rev-vdW-DF2 run on ilmenite-type CdGeO3 finished: total magnetic moment per atom = 0.00 μB per atom
r2SCAN+rVV10 run on rhombohedral AgCdF3 [R3c] finished: total magnetic moment per atom = 0.00 μB per atom